Calculated properties

ruthenium metal (space group P63/mmc, hexagonal), interstitial carbon paired with off-centre substitutional fluorine on the ruthenium site, supercell, N_sites = 96 by r2SCAN → C–F distance in the lowest-energy configuration found 2.36 Å